When orthorhombic BaCo2O4 (Ama2) is calculated with r2SCAN+U, the energy of formation is -1.72 eV/atom. We ran r2SCAN meta-GGA on rhombohedral TlFeO2 (R-3c) and found that its energy of formation is -1.35 eV/atom. When Pd2Pt4Cu3Zn3 (P4/mmm) (no spin) is calculated with r2SCAN meta-GGA, the energy of formation is -0.41 eV/atom. When monoclinic RbK3Pd2C4 (Pm) is calculated with r2SCAN+rVV10, the energy of formation is -0.03 eV/atom. When orthorhombic K2NaFeO2 (Ibam) is calculated with r2SCAN meta-GGA, the energy of formation is -1.12 eV/atom. We ran r2SCAN+rVV10 on orthorhombic Cs2ZrSe3 (Cmcm) and found that its energy of formation is -1.64 eV/atom. We ran r2SCAN+D3 on monoclinic CsSbAsF7 (P21) and found that its energy of formation is -2.55 eV/atom. We ran r2SCAN meta-GGA on monoclinic Lu2ThS4 (P2/m) and found that its energy of formation is -2.21 eV/atom. When tetragonal CrTi3N3 (P4/mmm) is calculated with r2SCAN meta-GGA, the energy of formation is -1.61 eV/atom. When tetragonal Li2EuGeO4 (I-42m) is calculated with r2SCAN meta-GGA, the energy of formation is -2.40 eV/atom. We ran r2SCAN+rVV10 on monoclinic CsKSn2I6 (Cm) and found that its energy of formation is -1.00 eV/atom. We ran r2SCAN+U on monoclinic CsMnHP3O10 (C2) and found that its energy of formation is -2.33 eV/atom.